compound  space group  system  theory  remark  result
initially bare anatase TiO2(101), after adsorbing 7.8 HF per nm²  -  reaction HF(g) → HF(surface, split or whole), 1.16 nm² cell  RPBE//r²SCAN+rVV10  not checked against measurements; a rebuilt layer, which a real surface needn't reach  mean reaction energy (from zero up to this coverage) -0.74 eV; mean reaction energy (from 5.2 per nm² up to this coverage) -0.66 eV
amorphous In-Ga mixed oxide with a molar In-to-Ga ratio of 1:1  -  O atom (neighbours Ga at 1.84 Å (which has 4 O), Ga at 1.86 Å (4 O), In at 2.17 Å (5 O)), defect-free, melt-quenched sample 3  r²SCAN  not checked against measurements; a learned potential made the glass  initial-state O 1s binding-energy shift (relative to its element's mean in the defect-free film) 0.05 eV
bulk SiGe (F-43m) in which 0.926% of the silicon sites are occupied by nitrogen (impurity density 2.2×10²⁰ cm⁻³)  -  non-SOC calculation, ordered alloy host at its undoped r2SCAN lattice constants, periodic neutral impurity array  LAK on r²SCAN geometries  not checked against measurements  shift of the valence band edge on doping (aligned at the host's cores) -0.016 eV; spectral weight kept by the valence band edge 98 %; share of the valence band edge on N 0.5 %; spin splitting of the valence band edge (minority minus majority) 0.003 eV; shift of the conduction band edge on doping (aligned at the host's cores) 0.015 eV; spectral weight kept by the conduction band edge 93 %
supported Sn_6 cluster on Ru(0001) with a quarter-monolayer (2×2) adlayer of hcp-site O  -  lowest in energy among the flat-lying isomers  r²SCAN+rVV10  the slab's magnetism may be an artefact  shortest Sn-Sn distance within the cluster 3.05 Å; shortest distance to a surface Ru atom 2.63 Å; net Bader charge on the cluster 2.37 e; net Hirshfeld spin moment on the cluster 0.0 μB; adhesion energy against the free cluster frozen in this shape (positive if bound) 14.83 eV
Ru→Al substitution (Ru in place of Al) at the Σ3 (111)[1-10] symmetric tilt GB in CsCl-structure IrAl  -  solute at its minimum-energy site, area per solute 0.62 nm²  r²SCAN  -  shortest Ru-Ir distance from the solute 2.74 Å; shortest Ru-Al distance from the solute 3.13 Å; Bader charge of the Ru solute 0.27 e; Hirshfeld magnetic moment of the Ru solute 1.27 μB; Voronoi volume of the Ru solute 17.1 Å³
a Si dangling bond (backed by two Si and one O) near the interface of HfO2/SiO2 on Si(001)  -  0.5 Å into the Si from interface 4, the lower (001) face of Si against SiO2, total charge -1, reaction: Si-H + H in a bond of the channel → bare Si + H2  HSE06 + transition-state theory with a kT/h prefactor  one path at one site in one model; the bonds that change differ from those named; this method missed its lab check  log10 of the zero-point-corrected forward rate per second (at 125 °C) -4.7; log10 of the zero-point-corrected forward rate per second (at 400 °C) 2.7
polar orthorhombic (Pca21) Hf0.5Zr0.5O2 with Sc on 6.25% of the cation sites and compensating vacancies on 1.56% of the O sites  -  (001) film, +1% biaxial strain, Hf15Zr15Sc2O63 SQS cell, single domain, axis 1 = long axis, axis 3 ∥ P (fluorite reference)  r²SCAN+rVV10  not checked against measurements  elastic constant C44 84 GPa; elastic constant C55 79 GPa; elastic constant C66 112 GPa
Cd single atom on pristine 1H-phase WS2 monolayer, free-standing  -  in its adsorbed configuration  r²SCAN+rVV10  this method missed its lab check  distance from the sheet's mid-plane 4.51 Å
Si-substituted InP (F-43m, In-site dopant fraction 6.25%, dopant concentration 1.2×10²¹ cm⁻³)  -  periodic dopant array, charge state q = 0, cell fixed to the undoped r2SCAN+rVV10 lattice, no SOC  LAK on r²SCAN geometries  the same calculation in HSE06 missed its lab check; the sampled k-points may miss some valleys  rise of the absorption edge (undoped host with as many electrons in jellium) 0.997 eV; optical effective mass (undoped host with as many electrons in jellium) 0.326 m_e; unscreened plasma energy (undoped host with as many electrons in jellium) 2.28 eV
lone Nb atom on a substrate-free pristine 1T-TiS2 single layer  -  at the saddle point for penetration through the sheet  r²SCAN+rVV10  -  deformation energy of the sheet 4.98 eV
amorphous oxide with a metal composition of In:Ga:Zn = 3:2:1  -  Zn atom (bonded to 4 O; 3.24 Å from the defect) at interstitial H (charge +1; as a hydroxyl; nearest metals In at 2.6 Å, Ga at 2.6 Å, In at 2.8 Å, In at 3.1 Å and In at 3.1 Å)  r²SCAN  not checked against measurements; a learned potential made the glass; includes a lasting rearrangement of the glass; without the cell's charged background, about 0.2 eV higher per unit of positive charge; with the core hole its sign may differ  initial-state Zn 1s binding-energy shift (relative to its element's mean in the defect-free film) -0.27 eV; initial-state Zn 1s binding-energy shift (relative to the same atom without the defect) 0.03 eV
AlH(CH3)2Br + ScBr2 → AlH(CH3)Br + Sc(CH3)Br2 reaction with all species adsorbed on Al/Sc-terminated Al3Sc(111)  -  -  rev-vdW-DF2  this method missed its lab check; the saddle is only one stage's, and another may be higher; DFT didn't follow the whole path  activation barrier from the separately adsorbed reactants 0.70 eV
the gas-phase dissociation ZrCl3(NC4H8) → ZrCl3 + NC4H8  -  ligand: pyrrolidino  B2GP-PLYP-D3(BJ)//ωB97X-D3(BJ)  not checked against measurements  bond dissociation energy at 0 K 4.00 eV
amorphous In-Ga-Zn oxide (In:Ga:Zn = 1:4:1)  -  O atom (bonded to 3 Ga; 2.96 Å from the defect) at an O vacancy (charge 0; the missing O was bonded to 3 Ga; nearest metals Ga at 1.5 Å, Ga at 1.7 Å, Ga at 2.3 Å, Ga at 3.1 Å and Zn at 3.1 Å)  LAK on r²SCAN geometries  such values missed their lab check; a learned potential made the glass  quadrupole coupling C_Q of ¹⁷O 4.72 MHz
cleavage of chlorine from surface-bound Ta(CH3)3Cl, with Ta(CH3)3 and Cl both staying adsorbed, on Al3Ta(110) terminated by aluminum  -  -  optB88-vdW//rev-vdW-DF2  this method puts whole depositions too far uphill  reaction energy (each species adsorbed separately) 0.30 eV
amorphous Al2O3 (7.2 F nm⁻²)  -  reaction Al* + CO(g) → Al(CO)* at a top Al atom (originally bonded to 2 O and 2 F), A = 1.11 nm² per surface cell  HSE06-D3(BJ)//r²SCAN+rVV10  not checked against measurements; a state may be metastable; one patch of a glass that a learned potential made; the surface is metastable, as it has a lower form  reaction energy of the ligand's uptake -0.21 eV
amorphous Ga-Zn mixed oxide with a molar Ga-to-Zn ratio of 1:2  -  O atom (bonded to 2 Ga and 1 Zn at 1.85 to 2.01 Å), defect-free, melt-quenched sample 2  r²SCAN with semicore states  such values missed their lab check; a learned potential made the glass  quadrupole coupling C_Q of ¹⁷O 4.96 MHz
beta-Si3N4  P63/m  Mn on Si's site, net spin 4 μB at charge -1 and 5 μB at charge -2  DD-r²SCAN  such barriers missed their lab check, and real ones can be far lower  Marcus capture barrier (electron capture at charge -1) 2.41 eV; Marcus capture barrier (hole capture at charge -2) 1.65 eV
CsCl-type RuGa  -  -  r²SCAN (VASP)  not checked against measurements  Fermi surface area summed over both spins 52.5 Å⁻²; mean Fermi velocity 6.91 ×10⁵ m/s; density of states at the Fermi level 0.872 states/(eV atom)
free-standing (011) slab of nonpolar orthorhombic (Pbcn) ZrO2 with 3 cation layers  -  indices based on a 5.0 × 5.6 × 5.2 Å unit cell, bare surfaces  r²SCAN on r²SCAN+rVV10 geometries  not checked against measurements  energy of the crystal that it was cut from relative to the bulk monoclinic (P21/c) phase 125.9 meV per cation
gaseous CrS  -  name: chromium monosulfide  ωB97M-V without VV10//ωB97X-D3(BJ)  not checked against measurements; spin-contaminated  mean static electronic polarizability 11.0 Å³
diamond-cubic Ge  Fd-3m  C on Ge's site next to interstitial F, at the measured lattice, charge +1, atom: F with 2 Ge at 1.88 to 1.94 Å, part of the defect  HSE06 ΔSCF on r²SCAN geometries  such values missed their lab check, which had only other elements; one k-point can split like atoms by about 0.3 eV  core-level F 1s binding-energy shift (relative to interstitial F at charge -1) 4.02 eV
intermediate in the aqueous cleavage of the Si-H bond of Si(OSiH3)3-H (a cluster model of silicon's native oxide) by HF with HCl  -  3 further explicit waters, etchant at 1 mol/L, its parts already together, associative path; at this point: adduct  B3LYP-D4/C-PCM  -  Si-H distance (bond to the leaving group) 1.461 Å; Si-F distance (new bond) 1.691 Å; angle between the new bond and the bond to the leaving group 95 degrees
rutile-phase TiO2 with 1 substitutional Hf on the Ti sublattice per 8-formula-unit supercell  -  (101) film coherently strained to SnO2, space group P1  r²SCAN+rVV10  not checked against measurements; for one orientation of the dopants  mean bond length of Ti 1.951 Å; shortest bond of Ti 1.852 Å; effective coordination number of Ti 5.4; largest displacement of Ti from its ideal site 0.23 Å; mean bond length of Hf 2.080 Å; shortest bond of Hf 2.050 Å
gaseous PbCl2  -  -  ωB97M-V//PBE0-D3(BJ)  -  ground-state spin multiplicity 1
bond scission of adsorbed COOH that gives CO* and OH* on the Al-terminated (110) surface of Al3Ti  -  -  optB88-vdW//rev-vdW-DF2  not checked against measurements  reaction energy (each species adsorbed separately) -1.24 eV
6-atom Pd cluster on clean W2N(001) in the tetragonal β-Mo2N structure type  -  lowest-lying isomer found, unreacted with the support  PBEsol  the same calculation in r2SCAN+rVV10 missed its lab check; the surface is metastable, as it has a lower form; the flat form isn't level  binding energy per atom against isolated adatoms (positive if bound) -0.17 eV; energy to detach one atom as an isolated adatom -0.91 eV; energy per atom relative to the bulk metal -0.23 eV; binding energy per atom against free atoms (positive if bound) 4.67 eV
Si(110) bearing one H per top Si atom, following adsorption of 3.2 HF per nm²  -  removal of one surface atom as SiF3(g), A = 1.25 nm² per surface cell  r²SCAN+rVV10  not checked against measurements; a rebuilt layer, which a real surface needn't reach; an upper bound  removal energy (at the easiest site found, with any ligands taken from the surface) 3.02 eV
amorphous SiO2 with 4.1 OH per nm², carrying the product of O-H* + Ru(tmm)(CO)3 → O-Ru(CO)3(tmm·H)*  -  reaction Ru(CO)3(tmm·H)* + H2 → RuH(CO)3(tmm·H)* + H* (with that H on an atom that held the fragment), 1.45 nm² cell, gas at 10 Pa  transition-state theory on ωB97M-V//r²SCAN+rVV10  not checked against measurements; a by-product's leaving isn't counted; a product has no bond to the surface, and might desorb; one patch of a glass that a learned potential made; other bonds change too; the product can fall back, so it assumes a further step that takes 1 s; the slab has a lower form; with estimated vibrations  log10 of the net rate per site in s⁻¹, ignoring competing reactions (150 °C) -12.5; log10 of the net rate per site in s⁻¹, ignoring competing reactions (250 °C) -9.5; log10 of the net rate per site in s⁻¹, ignoring competing reactions (350 °C) -7.9; log10 of the net rate per site in s⁻¹, ignoring competing reactions (450 °C) -8.1
dinickel silicide  No. 62  F bound to the Ni vacancy, energetically most favorable Ni site, F adjacent to 1 Si  r²SCAN  -  Bader charge of F -0.92 e; Bader volume of F 9.1 Å³
underdense amorphous InGaZnO4 of density 5.24 g/cm³  -  O atom (bonded to 2 In and 2 Zn; 3.70 Å from the defect) at an O vacancy holding one H (charge +1; as H on metal; the missing O was bonded to 2 In and 2 Zn; nearest metals In at 2.0 Å, Zn at 2.2 Å, In at 2.2 Å, Zn at 2.3 Å and Ga at 3.4 Å)  r²SCAN  such values missed their lab check; a learned potential made the glass  quadrupole coupling C_Q of ¹⁷O 2.50 MHz; field-gradient asymmetry η 0.89
polar orthorhombic (Pca21) ZrO2 with Gd on 6.25% of the cation sites and compensating vacancies on 1.56% of the O sites  -  clamped to the polar phase's (001) plane at +3% biaxial strain, in its own lowest orientation, one quasi-random Zr30Gd2O63 cell  r²SCAN+rVV10  -  volume per cation site 35.56 Å³; mean in-plane stress (positive if tensile) 8.3 GPa